{"formula": "SnAu2Sr3 (101)", "sg": "P4/mmm", "case": "10.8 Å film", "xc": "hybrid DFT (HSE06)", "density of states within about 0.2 eV of the Fermi energy [states/eV per atom]": 0.412}
{"formula": "BaAlSiF", "sg": "P4/nmm", "case": "(100) surface, 12.6 Å film", "xc": "hybrid DFT (HSE06)", "computed smallest valence-to-conduction band gap at the same k-point [eV]": 0.256}
{"formula": "AlZnNi4Zr2", "sg": "P-3m1", "xc": "DFT-LDA", "remark": "doubtful: it includes the strain energy of another functional's geometry", "E_f [eV atom⁻¹]": -0.5}
{"formula": "ZnSiO3", "sg": "Ibam", "case": "Sn substituting for Si, 1 in 12", "xc": "DFT (PBEsol)", "length of lattice vector a [angstrom]": 9.386, "cell length b [angstrom]": 10.89, "lattice parameter c [angstrom]": 5.503, "average distance from the dopant site to its 4 nearest neighbors [angstrom]": 1.932, "per-atom volume change ΔV/V_0 [%]": 0.467}
{"formula": "SnHfSc", "case": "(100)-oriented film, about 8 Å thick ({110} on the underlying tetragonal axes)", "xc": "DFT (PBEsol)", "density of states within about 0.2 eV of the Fermi energy [states/eV per atom]": 1.007}
{"formula": "BeLi2Ge", "sg": "Imm2", "xc": "SevenNet-l3i5 (machine-learned potential)", "V/N [Å^3/atom]": 13}
{"formula": "ZrBrCl", "sg": "P21/m", "case": "sheet, 2 layers", "xc": "HSE06+D3", "ionization energy [eV]": 4.8}
{"formula": "Nb2Li2Se3S (11-20)", "sg": "P3m1", "case": "6.9 Å film", "xc": "r2SCAN+D3(BJ)-ATM", "surface energy per unit area [J m⁻²]": 1.5}
{"formula": "AlGa7P2Sb6", "sg": "R3m", "xc": "hybrid DFT (HSE06)", "computed energy gap between occupied and unoccupied states [eV]": 0.163}
{"formula": "Ba2SeTe", "sg": "Pmmn", "case": "(010) surface, 16.9 Å film", "xc": "DFT (PBEsol)", "ionization energy [eV]": 4.2}
{"formula": "ordered In0.75Ga0.25Sb", "sg": "Pmm2", "case": "neutral interstitial antimony, 32-atom cell, from the pure elements", "xc": "hybrid DFT (HSE06)", "remark": "doubtful: it includes the strain energy of another functional's geometry", "formation enthalpy [eV]": 3.2}
{"formula": "BiSb2As5Te6", "sg": "Pm", "xc": "DFT-LDA", "remark": "doubtful: it relaxed to a cell whose proportions differ from the given one's by over 8%", "computed bandgap [eV]": 0.0}